DFT results

* Pb3Sn2Se2Te3 [R3m]: MACE-MPA-0 (machine-learned potential) stiffness matrix element C44 21.92 GPa, Hill-averaged Poisson ratio 0.291, aggregate compressional wave velocity VP 2.853 km/s, transverse sound velocity vt of the polycrystalline aggregate 1.548 km/s, Debye temperature (elastic) 161.5 K
* Tl2FBr [R-3m], lattice fixed to that of Cs2FBr: evGW@r²SCAN computed minimum vertical band gap 5.172 eV